trigonal Hf3CPN (P-3m1, no. 164) | r²SCAN | interband ε2 at 0.5 eV 64 | interband ε2 at 0.75 eV 48 | interband ε2 at 1 eV 35 | interband ε2 at 1.25 eV 30 | interband ε2 at 1.5 eV 35 | interband ε2 at 2 eV 13
tetragonal AgFeLa2N (P4/mmm, no. 123) | r²SCAN | interband ε2 at 0.5 eV 43 | interband ε2 at 0.75 eV 45 | interband ε2 at 1 eV 24 | interband ε2 at 1.25 eV 17 | interband ε2 at 1.5 eV 14 | interband ε2 at 2 eV 15
tetragonal Zn2AuCaSi (I4mm, no. 107) | r²SCAN | interband ε2 at 3 eV 17 | interband ε2 at 5 eV 6.3
tetragonal ZnCu5P (P4/mmm, no. 123) | r²SCAN | interband ε2 at 0.5 eV 39 | interband ε2 at 0.75 eV 37 | interband ε2 at 1 eV 25 | interband ε2 at 1.25 eV 20 | interband ε2 at 1.5 eV 18 | interband ε2 at 2 eV 9.7
monoclinic IrRuTe4 (P2/m, no. 10) | r²SCAN | interband ε2 at 0.5 eV 12 | interband ε2 at 0.75 eV 6.1 | interband ε2 at 1 eV 4.7 | interband ε2 at 1.25 eV 4.1 | interband ε2 at 1.5 eV 8.3 | interband ε2 at 2 eV 15
tetragonal Al16Pd3Y4 (P4/mmm, no. 123) | r²SCAN | interband ε2 at 3 eV 20 | interband ε2 at 5 eV 8.2
cubic Al2Y6N (Fm-3m, no. 225) | r²SCAN | interband ε2 at 0.5 eV 50 | interband ε2 at 0.75 eV 44 | interband ε2 at 1 eV 12 | interband ε2 at 1.25 eV 25 | interband ε2 at 1.5 eV 26 | interband ε2 at 2 eV 19
tetragonal Au3La2Sr (P4/mmm, no. 123) | r²SCAN | interband ε2 at 3 eV 3.7 | interband ε2 at 5 eV 7.7
monoclinic Bi3Te4 (C2/m, no. 12) | r²SCAN+rVV10 | interband ε2 at 0.5 eV 12 | interband ε2 at 0.75 eV 12 | interband ε2 at 1 eV 12 | interband ε2 at 1.25 eV 10 | interband ε2 at 1.5 eV 15 | interband ε2 at 2 eV 33
Y2IrPdIn4 (Amm2) | r²SCAN | interband ε2 at 3 eV 14 | interband ε2 at 5 eV 7.6
tetragonal AlFe4Ti5 (P4/mmm, no. 123) | r²SCAN | interband ε2 at 0.5 eV 61 | interband ε2 at 0.75 eV 40 | interband ε2 at 1 eV 31 | interband ε2 at 1.25 eV 31 | interband ε2 at 1.5 eV 29 | interband ε2 at 2 eV 22
tetragonal GaZn3Ba2Ge4 (P-4m2, no. 115) | r²SCAN | interband ε2 at 0.5 eV 27 | interband ε2 at 0.75 eV 17 | interband ε2 at 1 eV 14 | interband ε2 at 1.25 eV 14 | interband ε2 at 1.5 eV 17 | interband ε2 at 2 eV 22
monoclinic IrY6Se3S2 (C2/m, no. 12) | r²SCAN | interband ε2 at 3 eV 5.1 | interband ε2 at 5 eV 6.4
hexagonal Ga3NiCa2 (P63/mmc, no. 194) | r²SCAN | interband ε2 at 3 eV 16 | interband ε2 at 5 eV 7.0
orthorhombic Au2Pd2Ca3Ge4 (Immm, no. 71) | r²SCAN | interband ε2 at 3 eV 7.4 | interband ε2 at 5 eV 7.4
Co2Ga (I4/mmm) | r²SCAN | interband ε2 at 0.5 eV 36 | interband ε2 at 0.75 eV 21 | interband ε2 at 1 eV 17 | interband ε2 at 1.25 eV 17 | interband ε2 at 1.5 eV 12 | interband ε2 at 2 eV 13